DFT (PBE) run on Hf4SeS3Te4, sheet, +2% biaxial strain in its plane finished: electron affinity = 4.76 eV
PBE+D3(BJ) run on TiMoS2Se2 (P3m1, No. 156), -1.5% uniaxial deformation along [1-100] (remark: doubtful) finished: density of states within about 0.2 eV of the Fermi level = 0.219 states/eV per atom
DFT-LDA run on ordered Mg0.2Hg0.2Zn0.6S (R3m, No. 160) finished: density = 4.725 g/cm³, mean distance to the nearest neighbour = 2.329 Å, lattice constant a = 3.850 Å, lattice constant c = 47.76 Å, mean distance from the Hg site to its 4 nearest neighbours = 2.485 Å
DFT (PBEsol) run on Sc2GaAlS5O (Cm, No. 8) finished: mean distance from the Sc site to its first shell of neighbours = 2.479 Å
DFT (PBEsol) run on GeSc2Se2Te2 (I-4m2, No. 119), ε_biax = +2% in the (001) plane finished: mean electron mass = 0.48 m_e
DFT (PBEsol) run on Hf4TiCN4 (R3m, No. 160), ε_biax = -4.5% in the (0001) plane finished: volume = 10.5 Å³/atom
RPBE run on Pd3NiGe4 (Pm), at 7.5 GPa finished: density of states within about 0.2 eV of the Fermi level = 0.291 states/eV per atom
PET-OMat-S+D3(BJ) (machine-learned potential) run on InBAl2Sb4 (Pm, No. 6) finished: bulk modulus = 57 GPa
DFT (PBE) run on GaAlBi2 (P-4m2), +2% uniaxial strain along [001] finished: lattice constant a = 4.536 Å, lattice constant c = 6.549 Å, density = 6.341 g/cm³, mean distance to the nearest neighbour = 2.796 Å, shortest distance from Bi to its first shell of neighbours = 2.795 Å, longest distance from Bi to its first shell of neighbours = 2.800 Å
PET-OMAD-S (machine-learned potential) run on BaHg2PAs (P4mm, No. 99) finished: lowest optical phonon at the zone centre (negative if imaginary) = 24.21 cm⁻¹
DFT (PBEsol) run on ordered W0.5Mo0.5Ge0.5Si1.5 (Cm, No. 8), +3% (001) biaxial strain, out-of-plane dimension fixed finished: density of states within about 0.2 eV of the Fermi level = 0.154 states/eV per atom, energy relative to the unstrained cell = 38.63 meV/atom, mean in-plane stress, positive in tension = 13.99 GPa
DFT (PBE) run on CaO finished: density = 3.287 g/cm³, mean distance to the nearest neighbour = 2.420 Å, lattice constant a = 4.839 Å, mean distance from the O site to its 6 nearest neighbours = 2.420 Å; vs measured: density = 3300 kg/m³ (cubic, 293 K), a = 4.8 Å (sodium chloride structure, 298 K)